Simulation summary

[r2SCAN meta-GGA] Ba3Ti2S6 in I4/mmm: mass per unit volume = 4.091 g/cm3, average nearest-neighbor distance ⟨d_NN⟩ = 2.594 Å, lattice parameter a = 4.786 Å, lattice parameter c = 24.81 Å, average distance from the Ti site to its 5 nearest neighbors = 2.410 Å
[r2SCAN meta-GGA] Fe3Ni3Ga2 in Fmmm: mean bond length at the Ni site for 12-fold coordination = 2.562 Å
[r2SCAN meta-GGA] VNb2N3 in Cm: calculated VBM–CBM gap = 0.00 eV
[HSE06 hybrid DFT] Nb3Cu in Cmmm: average DOS within approximately ±0.2 eV of the Fermi level = 0.630 states/eV per atom, mean carrier speed at the Fermi energy = 4.988 10⁵ m/s
[HSE06+D3] GaSBr in C2/m, on the lattice of AlSBr: lowest zone-center optical phonon frequency (negative if imaginary) = 37.06 1/cm
[r2SCAN meta-GGA] NaMg2AlTe4 in I-42m: volume = 33.9 Å^3/atom
[HSE06 hybrid DFT] BaSrZn2Si2 in P-3m1: heat of formation = -0.43 eV atom⁻¹
[r2SCAN+D3(BJ)] Pt3Se4Te2 in P3m1: volume = 21.9 Å^3/atom
[DFT (PBEsol)] FrPtF6 in R-3m, +2% biaxial strain in the (0001) plane, other dimensions held: average DOS within approximately ±0.2 eV of the Fermi level = 1.735 states/eV per atom, energy relative to the unstrained structure = 1.271 meV atom⁻¹, mean in-plane normal stress in the tension-positive convention = 0.341 GPa
[DFT (PBEsol)] RuCuSn in P4/nmm: volume = 15.1 Å^3/atom
[HSE06 hybrid DFT] RbAu3Si in R3m, +1.5% biaxial strain in the (11-20) plane: lowest zone-center optical phonon frequency (negative if imaginary) = 43.34 1/cm
[sX-LDA] MgTa2Zr in P4mm (remark: doubtful): mean carrier speed at the Fermi energy = 3.571 10⁵ m/s
[PET-OMAD-S (machine-learned potential)] Y4Cu2LiAgC2 in I4/mmm: transverse wave speed c_T in a polycrystalline solid = 2.571 km/s, Debye temperature (elastic) = 324.2 K
[HSE06 hybrid DFT] RbNa2CuO2 in Pnnm (remark: without LO-TO splitting): highest phonon wavenumber at q = 0 (without LO–TO splitting) = 658 1/cm
[AM05] B4N2AsP in Pm: average DOS within approximately ±0.2 eV of the Fermi level = 0.038 states/eV per atom
[DFT (PBEsol)] Ag2ZnI4 in P-42m: m_e* = 0.22 mₑ
[HSE06 hybrid DFT] BaAl3Si in I4mm: average DOS within approximately ±0.4 eV of the Fermi level = 0.309 states/eV per atom, largest normal-mode wavenumber at the simulation cell's Brillouin-zone center = 349.8 1/cm
[DFT (PBEsol)] Cd6Te4SSe in Cm: calculated VBM–CBM gap = 0.68 eV
[DFT (PBEsol)] SrYSi in I4/mmm: elastic stiffness constant C33 = 95.11 GPa, elastic stiffness constant C44 = 28.09 GPa, polycrystalline Poisson's ratio ν (Hill average) = 0.209, longitudinal wave speed c_L in a polycrystal = 4.711 km/s, transverse wave speed c_T in a polycrystalline solid = 2.857 km/s, Debye temperature (elastic) = 306.4 K
[PBE0] CdHgZn2Se3Te in P1: calculated VBM–CBM gap = 1.88 eV
[r2SCAN meta-GGA] Ba2MgTe2Cl2 in I4/mmm: hole effective mass (harmonic mean over directions) = 0.493 mₑ
[HSE06 hybrid DFT] Ga4N2PAs in P-42m: calculated VBM–CBM gap = 0.00 eV
[PET-MAD-S 1.6 (machine-learned potential)] D022 NbPd3 in I4/mmm, +3.6% shear strain between [110] and [001] (remark: without LO-TO splitting): highest phonon wavenumber at q = 0 (without LO–TO splitting) = 205 1/cm
[N12] CaHgAs in P-1: volume = 24.9 Å^3/atom